Computed values

Calculations on Cd5HgS4Te2 (space group R3) with DFT-PBEsol (remark: without LO-TO splitting) yield a highest optical phonon frequency at Γ of 275 cm⁻¹.
Calculations on N4Sc2ZnZr (space group I-4) with DFT-r2SCAN yield a me* of 5.27 m_0.
Calculations on GaHfInMgO6 (space group R3) with RPA@r²SCAN yield a formation energy from the elements of -2.67 eV/atom.
Calculations on AlPSSe3 (space group P1) with DFT-r2SCAN yield a volume of 25.8 Å³/atom.
With PET-OMAD-S (machine-learned potential), we obtain for Cu3TaSe2Te2 (space group Cmm2) a compression modulus of 36 GPa.
With DFT-PBEsol, we obtain for BPd2 (space group C2/m) (on the lattice of Ni2B) an electronic DOS in a window of about ±0.2 eV centered on the Fermi energy of 0.231 states/eV per atom, a direction-averaged ωp of 6.251 eV and an orientationally averaged ρλ figure of merit of 10.06 10⁻¹⁶ Ω m².
Calculations on CrPt2 (space group Immm) with DFT-r2SCAN (remark: not the ground state; doubtful) yield a lowest zone-center optical phonon frequency (negative if imaginary) of 107.8 cm⁻¹.
Calculations on Al2GaTi (space group I4/mmm) with DFT-PBEsol (remark: without LO-TO splitting) yield a highest optical phonon frequency at Γ of 352 cm⁻¹.
With DFT-r2SCAN, we obtain for AuCu2Zn5 (space group I4/mmm) a calculated density of 9.881 g/cc, an avg. NN distance rNN of 2.679 angstrom, an a of 5.388 angstrom and a mean bond length between the Zn site and its 12 nearest neighbours of 2.684 angstrom.
With DFT-PBEsol, we obtain for CdCo2NNi (space group P4/mmm) (on the lattice of Co2NiZnN) (remark: without LO-TO splitting) a highest optical phonon frequency at Γ of 617 cm⁻¹.
With DFT-r2SCAN, we obtain for Fe3Si2W (space group P4/mmm) (-0.75% uniaxial strain along [100]) a volume of 11.0 Å³/atom.
Calculations on FeIn2RuSc2 (space group Amm2) (+2.4% uniaxial strain along [100]) with DFT-r2SCAN yield a lowest zone-center optical phonon frequency (negative if imaginary) of 110.8 cm⁻¹.
With DFT-PBEsol, we obtain for InV2 (space group I4/mmm) a second-order elastic constant C13 of 94.99 GPa, a second-order elastic constant C33 of 218.4 GPa, a second-order elastic constant C44 of 111.3 GPa, an isotropic Poisson ratio (VRH) of 0.244, a longitudinal wave velocity of the polycrystalline aggregate of 5.899 km/s and a vt (polycrystal) of 3.431 km/s.
With HISS, we obtain for iodine(III) chloride (ICl3) (space group P-1) (at 4 GPa) a computed band gap of 3.09 eV.
Calculations on Ta2Ru (space group P4/mmm) with DFT-PBEsol yield a c-axis resistivity–mean free path product of 21.49 10⁻¹⁶ Ω m² and an energy relative to the I4/mmm phase of 18.50 meV/atom.
Calculations on BaIn2 (space group P6/mmm) with DFT-PBEsol (remark: without LO-TO splitting) yield a highest optical phonon frequency at Γ of 158 cm⁻¹.